Sr3Si2As4 (C2/c), neutral Sr vacancy, site 4e at 0 0.81 0.25, Sr-rich by r²SCAN+rVV10 => defect formation energy without geometry optimisation 5.47 eV
Sr2GdO4 (Pbam), neutral Sr vacancy, Sr-rich by r²SCAN => defect formation energy without geometry optimisation 9.44 eV, change in net magnetisation 0.0 Bohr magnetons
A15 Nb3Si, V_Si^0 center, in the silicon-rich limit by r²SCAN (remark: ends as Nb on Si's site beside a vacancy of Nb) => defect formation energy without geometry optimisation 4.85 eV, change in net magnetisation 0.0 Bohr magnetons
orthorhombic Ba2PdH4 (Pnma, #62), V_Pd^0 center, in the palladium-rich limit by r²SCAN => defect formation energy without geometry optimisation 1.71 eV, change in net magnetisation 0.0 Bohr magnetons
cubic Y2MgSe4 (Fd-3m, #227), V_Y^0 center, in the yttrium-rich limit by r²SCAN+rVV10 => defect formation energy without geometry optimisation 9.56 eV, change in net magnetisation 1 Bohr magnetons
cubic hafnium dioxide, V_O^0 center, in the oxygen-rich limit by r²SCAN (remark: Another defect let the crystal relax to a form that is 6 meV per atom lower, so the crystal is unstable at 0 K, and these numbers are for the undistorted form) => defect formation energy without geometry optimisation 6.61 eV, change in net magnetisation 0.0 Bohr magnetons
orthorhombic Ho2ReC2 (Pnma, #62), V_Re^0 center, in the rhenium-rich limit by r²SCAN => defect formation energy without geometry optimisation 5.97 eV
cubic KOs2O6 (Fd-3m, #227), V_K^0 center, in the potassium-rich limit by r²SCAN => defect formation energy without geometry optimisation 3.96 eV, change in net magnetisation 0.0 Bohr magnetons
rhombohedral platinum(IV) sulfide (R-3m, #166), V_S^0 center, in the sulfur-rich limit by r²SCAN+rVV10 => defect formation energy without geometry optimisation 2.24 eV, change in net magnetisation 0.0 Bohr magnetons
B20 PdGa, V_Ga^0 center, in the gallium-rich limit by r²SCAN => defect formation energy without geometry optimisation 2.08 eV, change in net magnetisation 0.0 Bohr magnetons
orthorhombic Y3Pd5 (Cmcm, #63), V_Y^0 center, Wyckoff 4c, x = 0, y = 0.12, z = 0.25, yttrium-rich by r²SCAN => defect formation energy without geometry optimisation 3.91 eV, change in net magnetisation 0.0 Bohr magnetons
TaN (P-62m), neutral N vacancy, N-rich by r²SCAN => defect formation energy without geometry optimisation 3.96 eV, change in net magnetisation 0.0 Bohr magnetons
tetragonal Zr4Co4Si7 (I4/mmm, #139), V_Co^0 center, in the cobalt-rich limit by r²SCAN => defect formation energy without geometry optimisation 2.15 eV, change in net magnetisation 0.0 Bohr magnetons
monoclinic zinc tungstate, V_Zn^0 center, in the zinc-rich limit by r²SCAN => defect formation energy without geometry optimisation 7.84 eV
Cu2In2Te3S (C2), neutral In vacancy, In-rich by r²SCAN+rVV10 => defect formation energy without geometry optimisation 2.79 eV
rhombohedral Sr3CaIrO6 (R-3c, #167), V_Ca^0 center, in the calcium-rich limit by r²SCAN => defect formation energy without geometry optimisation 6.63 eV, change in net magnetisation 2 Bohr magnetons
monoclinic C10H14Cl4CoN4 (C2/c, #15), V_C^0 center, Wyckoff site 8f, x = 0.01, y = 0.33, z = 0.39, C-rich chemical potential by r²SCAN+rVV10 => defect formation energy without geometry optimisation 8.42 eV, change in net magnetisation 0.0 Bohr magnetons
SrCa2LaPt (P4/mmm), neutral Pt vacancy, Pt-rich by r²SCAN => defect formation energy without geometry optimisation 2.80 eV, change in net magnetisation 0.0 Bohr magnetons
YZnAsO (P4/nmm), neutral As vacancy, As-rich by r²SCAN => defect formation energy without geometry optimisation 2.93 eV, change in net magnetisation 1 Bohr magnetons
monoclinic Dy2CuB8O16 (P21/c, #14), V_Cu^0 center, in the copper-rich limit by r²SCAN => defect formation energy without geometry optimisation 4.86 eV, change in total magnetization ΔM (4f moments not counted) 1 Bohr magnetons
GaO (P41212), neutral Ga vacancy, Ga-rich by r²SCAN => defect formation energy without geometry optimisation 7.65 eV, change in net magnetisation 1 Bohr magnetons
NdGaO3 (Pnma), neutral Nd vacancy, Nd-rich by r²SCAN => defect formation energy without geometry optimisation 15.03 eV, change in total magnetization ΔM (4f moments not counted) 1 Bohr magnetons
Na2Se2 (P63/mmc), neutral Se vacancy, Se-rich by r²SCAN+rVV10 => defect formation energy without geometry optimisation 1.19 eV, change in net magnetisation 0.0 Bohr magnetons
Ta3Sn (Pm-3n), neutral Sn vacancy, Sn-rich by r²SCAN (remark: ends as Ta on Sn's site beside a vacancy of Ta) => defect formation energy without geometry optimisation 4.74 eV, change in net magnetisation 0.0 Bohr magnetons